Within CCSD(T) (PySCF, jul-cc-pV(D+d)Z), the reaction in which AlCl inserts into the bond between H₃CH₂Si and NHSiH₃ is found to have a dissociation energy of the complex back to reactants of 26.74 kJ/mol, an energy of the insertion transition state relative to the free reactants of 77.61 kJ/mol and a reaction energy ΔE of -98.26 kJ/mol.
the reaction in which GeHF inserts into the bond between H₃Si and PH₂ was studied in ωB97M-V (PySCF), where its dissociation energy of the complex back to reactants equals 54.64 kJ/mol, its energy of the insertion transition state relative to the free reactants equals 77.81 kJ/mol and its reaction energy ΔE equals -102.39 kJ/mol.
the insertion of SiF(NH2) into H3Si-I was studied in OrbMol (a learned potential, on PBE0 structures), where its dissociation energy of the complex back to reactants equals 10.03 kJ/mol, its energy of the insertion transition state relative to the free reactants equals 49.86 kJ/mol and its reaction energy ΔE equals -116.95 kJ/mol.
the insertion of SiHCl into H3Ge-OH was studied in OrbMol (a learned potential, on PBE0 structures), where its dissociation energy of the complex back to reactants equals 80.58 kJ/mol, its energy of the insertion transition state relative to the free reactants equals -54.53 kJ/mol and its reaction energy ΔE equals -264.20 kJ/mol.
the reaction in which CFI inserts into the bond between H₃Si and OCH₃ was studied in OrbMol (a learned potential, on PBE0 structures), where its dissociation energy of the complex back to reactants equals 13.97 kJ/mol and its energy of the insertion transition state relative to the free reactants equals -1.36 kJ/mol.
Within OrbMol (a learned potential, on PBE0 structures), the reaction in which CF₂ inserts into the bond between H₃Si and NH₂ is found to have a dissociation energy of the complex back to reactants of -23.22 kJ/mol, an energy of the insertion transition state relative to the free reactants of 11.38 kJ/mol and a reaction energy ΔE of -161.16 kJ/mol.
Within ωB97M-V (PySCF), the insertion of SiHF into H3Sn-I is found to have a dissociation energy of the complex back to reactants of 33.69 kJ/mol, an energy of the insertion transition state relative to the free reactants of -12.07 kJ/mol and a reaction energy ΔE of -176.33 kJ/mol.
the reaction in which AlF inserts into the bond between H₃Sn and PH₂ was studied in ωB97M-V (PySCF, def2-TZVPD), where its dissociation energy of the complex back to reactants equals 12.71 kJ/mol, its energy of the insertion transition state relative to the free reactants equals 84.44 kJ/mol and its reaction energy ΔE equals -87.73 kJ/mol.